Calculations on Ge at the Se position in MgZn<sub>7</sub>Se<sub>8</sub> (F-43m) (ordered alloy, 16e site, 4 Zn neighbours at a mean 2.47 Å) with r2SCAN (remark: this charge state isn't settled) yield a d<sub>NN</sub>(Ge–Zn) at q = +2 of 2.40 angstrom, a Ge off-site displacement, q = +2 of 1.09 angstrom, a d<sub>NN</sub>(Ge–Zn) at q = +1 of 2.39 angstrom and a Ge off-site displacement, q = +1 of 0.45 angstrom.